Simulation summary

HSE06 with spin-orbit coupling predicts that Si5Se6 in No. 216 has an offset of the lowest direct bandgap above the fundamental bandgap (HSE06 hybrid functional with spin–orbit interaction) of 0.00 eV and a HSE06 band gap reduction due to spin-orbit coupling of 0.05 eV.
HSE06 with spin-orbit coupling predicts that BBi in P63mc has an offset of the lowest direct bandgap above the fundamental bandgap (HSE06 hybrid functional with spin–orbit interaction) of 0.00 eV and a HSE06 band gap reduction due to spin-orbit coupling of 0.24 eV.
HSE06 with spin-orbit coupling predicts that AgI in Fm-3m has an offset of the lowest direct bandgap above the fundamental bandgap (HSE06 hybrid functional with spin–orbit interaction) of 1.70 eV and a HSE06 band gap reduction due to spin-orbit coupling of 0.29 eV.
HSE06 with spin-orbit coupling gives Tl2Pb2O3 in I213 an offset of the lowest direct bandgap above the fundamental bandgap (HSE06 hybrid functional with spin–orbit interaction) of 0.47 eV and a HSE06 band gap reduction due to spin-orbit coupling of 0.04 eV.
HSE06 with spin-orbit coupling gives SnGeTeSe in No. 160 an offset of the lowest direct bandgap above the fundamental bandgap (HSE06 hybrid functional with spin–orbit interaction) of 0.06 eV and a HSE06 band gap reduction due to spin-orbit coupling of 0.08 eV.
HSE06 with spin-orbit coupling gives MoTeSe in No. 186 an offset of the lowest direct bandgap above the fundamental bandgap (HSE06 hybrid functional with spin–orbit interaction) of 0.46 eV and a HSE06 band gap reduction due to spin-orbit coupling of 0.02 eV.
HSE06 with spin-orbit coupling predicts that sulvanite-type Cu3VTe4 has an offset of the lowest direct bandgap above the fundamental bandgap (HSE06 hybrid functional with spin–orbit interaction) of 0.31 eV and a HSE06 band gap reduction due to spin-orbit coupling of 0.10 eV.
HSE06 with spin-orbit coupling gives GaGeSe in R-3m an offset of the lowest direct bandgap above the fundamental bandgap (HSE06 hybrid functional with spin–orbit interaction) of 0.00 eV and a HSE06 band gap reduction due to spin-orbit coupling of 0.05 eV.
HSE06 with spin-orbit coupling predicts that YAl3(BO3)3(OH)3 in No. 146 has an offset of the lowest direct bandgap above the fundamental bandgap (HSE06 hybrid functional with spin–orbit interaction) of 0.09 eV and a HSE06 band gap reduction due to spin-orbit coupling of 0.00 eV.
HSE06 with spin-orbit coupling predicts that GeS in No. 166 has an offset of the lowest direct bandgap above the fundamental bandgap (HSE06 hybrid functional with spin–orbit interaction) of 0.42 eV and a HSE06 band gap reduction due to spin-orbit coupling of 0.00 eV.
HSE06 with spin-orbit coupling gives ZrO2 in No. 137 an offset of the lowest direct bandgap above the fundamental bandgap (HSE06 hybrid functional with spin–orbit interaction) of 0.08 eV and a HSE06 band gap reduction due to spin-orbit coupling of 0.00 eV.
HSE06 with spin-orbit coupling gives CsMgBi in No. 198 an offset of the lowest direct bandgap above the fundamental bandgap (HSE06 hybrid functional with spin–orbit interaction) of 0.26 eV and a HSE06 band gap reduction due to spin-orbit coupling of 0.43 eV.
HSE06 with spin-orbit coupling gives Mg3Sb2 in No. 164 an offset of the lowest direct bandgap above the fundamental bandgap (HSE06 hybrid functional with spin–orbit interaction) of 1.20 eV and a HSE06 band gap reduction due to spin-orbit coupling of 0.13 eV.
HSE06 with spin-orbit coupling gives AuSbSe in Pca21 an offset of the lowest direct bandgap above the fundamental bandgap (HSE06 hybrid functional with spin–orbit interaction) of 0.20 eV and a HSE06 band gap reduction due to spin-orbit coupling of 0.04 eV.
HSE06 with spin-orbit coupling gives SnGeTe2 in No. 186 an offset of the lowest direct bandgap above the fundamental bandgap (HSE06 hybrid functional with spin–orbit interaction) of 0.61 eV and a HSE06 band gap reduction due to spin-orbit coupling of 0.18 eV.
HSE06 with spin-orbit coupling predicts that Tl8CaO5 in R-3m has an offset of the lowest direct bandgap above the fundamental bandgap (HSE06 hybrid functional with spin–orbit interaction) of 0.00 eV and a HSE06 band gap reduction due to spin-orbit coupling of 0.10 eV.
HSE06 with spin-orbit coupling gives Mg2PbAs2 in No. 62 an offset of the lowest direct bandgap above the fundamental bandgap (HSE06 hybrid functional with spin–orbit interaction) of 0.10 eV and a HSE06 band gap reduction due to spin-orbit coupling of 0.15 eV.
HSE06 with spin-orbit coupling predicts that Rb2PdAs2 in No. 63 has an offset of the lowest direct bandgap above the fundamental bandgap (HSE06 hybrid functional with spin–orbit interaction) of 0.21 eV and a HSE06 band gap reduction due to spin-orbit coupling of 0.00 eV.
HSE06 with spin-orbit coupling gives GaSiTe in R-3m an offset of the lowest direct bandgap above the fundamental bandgap (HSE06 hybrid functional with spin–orbit interaction) of 0.42 eV and a HSE06 band gap reduction due to spin-orbit coupling of 0.10 eV.
HSE06 with spin-orbit coupling gives TlBi3Te2I6 in R-3m an offset of the lowest direct bandgap above the fundamental bandgap (HSE06 hybrid functional with spin–orbit interaction) of 0.10 eV and a HSE06 band gap reduction due to spin-orbit coupling of 0.91 eV.
HSE06 with spin-orbit coupling predicts that AgPbF3 in No. 62 has an offset of the lowest direct bandgap above the fundamental bandgap (HSE06 hybrid functional with spin–orbit interaction) of 0.00 eV and a HSE06 band gap reduction due to spin-orbit coupling of 0.18 eV.
HSE06 with spin-orbit coupling gives ScSb in No. 216 an offset of the lowest direct bandgap above the fundamental bandgap (HSE06 hybrid functional with spin–orbit interaction) of 0.00 eV and a HSE06 band gap reduction due to spin-orbit coupling of 0.12 eV.
HSE06 with spin-orbit coupling gives galena (PbS) in No. 225 an offset of the lowest direct bandgap above the fundamental bandgap (HSE06 hybrid functional with spin–orbit interaction) of 0.00 eV.
HSE06 with spin-orbit coupling predicts that BaMg2Bi2 in P-3m1 has an offset of the lowest direct bandgap above the fundamental bandgap (HSE06 hybrid functional with spin–orbit interaction) of 0.00 eV and a HSE06 band gap reduction due to spin-orbit coupling of 0.64 eV.